formula, space group, system, theory, result
Nb3As2Te2, R-3m, -, r²SCAN, spread of the superconducting gap over the Fermi surface in r2SCAN 66 %; coherence length without defects in r2SCAN 52 nm; London penetration depth without defects in r2SCAN 105 nm; product of λ and the phonons' mean square energy in r2SCAN 190 meV²; logarithmic mean energy of the phonons that couple in r2SCAN 11.3 meV
TlSbTe2, R-3m, -, r²SCAN, shear modulus 20 GPa; Young's modulus 50 GPa
AgScV2Te4, P21/m, -, r²SCAN, net magnetic moment 0.00 μB per atom
Sc4Nb5C4N5, P-3m1, spin-orbit: if heavy, isotropic Eliashberg theory in r²SCAN, "superconducting temperature by isotropic Eliashberg theory in r2SCAN, with any correction for spin-orbit coupling 13.4 K"